| compound | method | remark | bond dissociation energy at 0 K [eV] |
|---|---|---|---|
| NCl + O channel of gas-phase ClNO dissociation | B2GP-PLYP-D3(BJ)//ωB97X-D3(BJ) | not checked against measurements | 5.19 |
| gas-phase dissociation ZrCl2(NEtMe) → ZrCl(NEtMe) + Cl | ωB97M-V//ωB97X-D3(BJ) | not checked against measurements; a ground state's spin is unsure | 5.45 |